compound, symmetry, system, functional, remark, result
Zn7S5SeTe, R3m, "neutral Zn vacancy (site 6 of 7), 42-atom cell, from the pure elements", r2SCAN, -, formation energy 3.88 eV
Zr4CrZn3 (110) surface, "P4/mmm, tetragonal", 11.6-Å-thick slab, MACE-MPA-0 (machine-learned potential), -, surface energy σ 1.63 J/m²
YRu4As6P6, "R-3, rhombohedral", -, r2SCAN, -, density 6.584 g/cm³; avg. NN distance rNN 2.432 Å; unit-cell parameter a 11.70 Å; lattice parameter c 7.198 Å; mean nearest-neighbour (NN) distance of phosphorus for a coordination number of 4 2.402 Å; mean nearest-neighbour (NN) distance of arsenic for a coordination number of 4 2.432 Å
Hf2TaMoSi2, Pmc21, "(010) surface, 16.5 Å film", vdW-DF-cx, -, average DOS within approximately ±0.2 eV of the Fermi level 0.471 states/eV per atom
U2PdS4, "Fdd2, orthorhombic", "neutral V_S (4-fold site), 28 atoms per supercell", PBEsol, -, calculated electronic gap between occupied and empty levels 0.000 eV
"uranium(V,VI) oxide (100) surface", "Cmmm, orthorhombic", 3.5-Å-thick slab, r2SCAN, doubtful: the cell isn't fully relaxed, electron affinity 4.71 eV
Ta4Ti3VFe4, "P2/m, monoclinic", -, PBEsol, -, mixing enthalpy with respect to Imma TaVFe and Imma TaTiFe 5.941 meV/atom; Poisson's ratio (Voigt–Reuss–Hill average) 0.329; polycrystalline longitudinal sound velocity 5.316 km/s; polycrystalline transverse sound velocity 2.684 km/s; ΘD (elastic) 370.7 K
Ca4Fe4P4CN3, "I4mm, tetragonal", -, HSE06, -, calculated bandgap 0.00 eV
Hf2TiS6, -, nanosheet, LDA, -, ionization potential 6.39 eV
KZrTe2, R3m, "(11-20) surface, 8.1 Å film", HSE06, -, work function Φ 3.34 eV
MgLa2Au3Ga4, P-4m2, "neutral C interstitial, 30-atom cell, from the pure elements", PET-MAD-S 1.6 (machine-learned potential), -, formation energy 1.98 eV
Cu2ZnO4, "R3m, rhombohedral", "Al_Zn (6-fold site), site fraction 1/4", HSE06, -, substitutional energy -5.13 eV